At the N12-SX level, a (10-10)-cut slab of CaAuSb (about 8 Å thick) (remark: doubtful: this k-mesh is coarse for a metal) shows an electron affinity of 3.7 eV.

According to PBEsol, the (010) Ti2HgBr4 surface (C2/m, No. 12) (3.4 Å film) has an electron affinity of 3.6 eV.

At the HSE06 level, the (100) In2Ga3Sb5 surface (I-4m2, No. 119) (4.4 Å film) shows an electron affinity of 3.8 eV.

According to LDA, a two-dimensional (2D) nanosheet of HfSnS4 (P21/m, No. 11) (1 layer) has an electron affinity of 5.5 eV.